Computed values

We ran AM05 on Ti2NbSiGe5 in C2 and found that its density of states within about 0.2 eV of the Fermi level is 0.339 states/eV per atom.

We ran HISS on rhombohedral BaNiCu2 in R-3m and found that its density of states within about 0.2 eV of the Fermi level is 0.376 states/eV per atom and its mean Fermi velocity is 6.500 10⁵ m/s.

We ran r2SCAN meta-GGA on tetragonal Co2IrNi in P4/mmm and found that its density of states within about 0.2 eV of the Fermi level is 0.740 states/eV per atom, its mean Fermi velocity is 3.717 10⁵ m/s, its spin polarisation near the Fermi level is -43.42 % and its largest spin moment on one atom is 2.125 μB.

When hexagonal MgZnGe in P6_3/mmc is calculated with r²SCAN+SOC, the density of states within about 0.2 eV of the Fermi level is 0.117 states/eV per atom.

We ran r2SCAN meta-GGA on rhombohedral RuCo3Ag in R3m (at 8 GPa) and found that its density of states within about 0.2 eV of the Fermi level is 0.798 states/eV per atom, its spin polarisation near the Fermi level is -33.74 % and its largest spin moment on one atom is 1.987 μB.

When monoclinic CuSb in P2_1/m (at 8 GPa) is calculated with LAK, the density of states within about 0.2 eV of the Fermi level is 0.364 states/eV per atom and the mean Fermi velocity is 10.47 10⁵ m/s.

We ran rVV10 on Pu4BiAs3 in Pm-3m and found that its density of states within about 0.2 eV of the Fermi level is 2.513 states/eV per atom, its spin polarisation near the Fermi level is 99.12 % and its largest spin moment on one atom is 4.842 μB.

When Heusler MnFe2Si (ε_biax = -2% in the (001) plane) is calculated with HSE06 hybrid DFT, the density of states within about 0.2 eV of the Fermi level is 0.243 states/eV per atom, the spin polarisation near the Fermi level is 99.84 % and the largest spin moment on one atom is 3.250 μB.